Computed values

1. Cd2HgS3 (P1, #1), copper atom occupying a cadmium lattice site (site 2 of 3), site fraction 1/12: r2SCAN+D4 (remark: doubtful: it includes the strain energy of another functional's geometry) substitution energy E_sub 1.68 eV
2. cubic O3Y2, gold atom occupying an yttrium lattice site (site 1 of 2), site fraction 1/16: r²SCAN substitution energy E_sub 10.96 eV
3. CsRbSn2O3 (R-3m), S substituting for O, 1 in 12: PBEsol substitution energy E_sub 2.02 eV
4. C4Ge2Si5Sn (Pmm2, #25), boron atom occupying a carbon lattice site (site 1 of 4), site fraction 1/16: PBEsol substitution energy E_sub -0.57 eV